Hg4SSe2Te in #121 by Stillinger-Weber (force field) → lowest optical-branch frequency at the BZ center (negative for an imaginary mode) 59.94 cm^-1
Rb2TeBr4I2 in #87 by PBEsol → lowest optical-branch frequency at the BZ center (negative for an imaginary mode) 22.21 cm^-1, mean high-frequency relative permittivity 4.599, zero-frequency electronic refractive index (directional average) 2.145, birefringence (n_e − n_o) 0.206
ordered MgS0.2Se0.8 in #160 by r²SCAN → calculated minimum direct energy gap 3.339 eV
solid hydrogen peroxide (HO), under 8 GPa by MACE-MPA-0+D3(BJ) (machine-learned potential) → lowest optical-branch frequency at the BZ center (negative for an imaginary mode) 118.5 cm^-1
LuScNb2O8 in #119, at the lattice parameters of LuScV2O8 by HSE06 → lowest optical-branch frequency at the BZ center (negative for an imaginary mode) -84.34 cm^-1
Cd4ZnSSe4 in #160 by PBEsol+U → calculated minimum direct energy gap 0.533 eV
HfO2 in Pca21, +0.5% uniaxial strain along [100] by CAM-B3LYP → calculated minimum direct energy gap 9.500 eV [experiment: unstrained HfO2 (phase not stated): smallest direct gap = 5.9 eV]
ordered Hf0.75Ti0.25N in #139 by r²SCAN → DOS within ~0.2 eV of E_F 0.345 states/eV per atom